Calculations on SrGaTaSe5 (C2/c) with r²SCAN yield a mean distance from the Se site to its 2 nearest neighbours of 2.505 Å.